Computed values

* GaAs, C$_{i}$ defect, charge 0, Cs but nearly C2v symmetry: r²SCAN (remark: the ground state's spin is unsure) d(C–As) at the defect (64-atom host supercell, 1 k-point) 1.838 Å, net spin magnetic moment 2 μB
* HI* dissociation to H* + I* on Si-terminated tetragonal MoSi$_2$(112) at a preadsorbed I density of 6.5 nm⁻², 1.24 nm² cell: harmonic transition-state theory on r2SCAN+rVV10//rev-vdW-DF2 (remark: the same calculation in rev-vdW-DF2 missed its lab check on clean surfaces' barriers; the surface itself rearranges; the layer rearranges into a lower form than its reference; the layer rearranges into a higher form than its reference, and a lower one may exist; the layer has a lower arrangement that the search missed) common logarithm of the rate constant of the back reaction in s⁻¹ per site, at 300 °C and unit coverages 5.0